## GeSi5 (I-4m2), (100) surface, 7.7 Å film, hydrogen-capped
WC results
electron affinity: 3.59 eV

## HfSnS4 (C2/m), sheet, 1 layer
PBEsol results
electron affinity: 6.20 eV

## SnPtS$_4$ (No. 12), free-standing 2D crystal, 1 ML
LDA results
electron affinity: 5.15 eV

## 3R-WS$_2$ (No. 160), free-standing 2D crystal, 1 ML
HSE06@PBE results
electron affinity: 3.40 eV

## SnSi$_3$ (No. 10), (100)-oriented surface, 22.8 Å slab, dangling bonds saturated with H
LDA results
electron affinity: 4.20 eV

## NaHFCl (No. 160), (11$\bar{2}$0)-oriented surface, 6.1 Å thick
PBE results
electron affinity: 2.03 eV

## Mg$_3$STe$_2$ (No. 156), (11$\bar{2}$0)-oriented surface, 8.7 Å thick
HSE06@PBE results
electron affinity: 3.06 eV

## SnGeS$_2$, free-standing 2D crystal
revPBE results
electron affinity: 3.02 eV

## Mg2ZnSi3N6 (Cm), (010) surface, 13.8 Å film
HSE06@PBE results
electron affinity: 2.99 eV

## MgSiAs$_2$ (No. 33), (010)-oriented surface, 8.4 Å thick
HSE06@PBE results
remark: doubtful: the step to a band edge, which was taken from another method's bands, may not hold here
electron affinity: 3.80 eV

## Cs2SiF6 (Fm-3m), (110) surface, 9.4 Å film
PBEsol results
electron affinity: 1.32 eV

## cubic BaCl$_2$, (110)-oriented surface, 12.9 Å thick
PBE results
electron affinity: 1.39 eV

## W$_2$MoTe$_4$Se$_2$, free-standing 2D crystal
r2SCAN results
electron affinity: 3.79 eV

## ScGaN$_2$ (No. 166), (10$\bar{1}$0)-oriented surface, 3.6 Å thick
PBEsol results
electron affinity: 3.72 eV

## MgCd4SSe4 (Imm2), (100) surface, 4.3 Å film
PBEsol results
electron affinity: 3.79 eV

## cubic AlP, (110)-oriented surface, 15.5 Å thick
HSE06@PBE results
electron affinity: 4.27 eV

## galena (PbS), (001)-oriented surface, 11.7 Å thick
HSE06@PBE results
electron affinity: 3.02 eV
experiment: PbS (Fm-3m): electron affinity = 4.6 eV (300 K)

## GeSiP$_2$ (No. 8), (010)-oriented surface, 6.9 Å thick
PBEsol results
electron affinity: 4.70 eV

## ScInN$_2$, slab model of the (010) surface, film thickness ~8 Å, {110}-oriented with respect to the parent cubic axes
HSE06 results
electron affinity: 3.92 eV

## Al$_2$PAs (No. 160), (11$\bar{2}$0)-oriented surface, 3.9 Å thick
PBEsol results
electron affinity: 3.82 eV

## tetradymite-type Sb2SeTe2 (R-3m), sheet, 2 layers
PBE+D3(BJ) results
electron affinity: 4.34 eV

## Ge$_2$SSe (No. 26), free-standing 2D crystal, 2-layer slab
LAK results
remark: doubtful
electron affinity: 3.26 eV

## NaAuO$_2$ (No. 12), (100)-oriented surface, 11.9 Å thick
PBE0@PBE results
electron affinity: 3.87 eV

## GaTe, free-standing 2D crystal
PBE+D3(BJ) results
electron affinity: 3.73 eV